formula	space group	system	theory	remark	result
ZnAl$_{2}$SnN$_{4}$	No. 6	-	PBEsol	-	volume 12 Å³/atom
SnSi$_{5}$C$_{6}$	No. 8	(001) in-plane biaxial strain of -1%	GFN1-xTB (tight binding)	doubtful	mean electron mass 0.42 m_e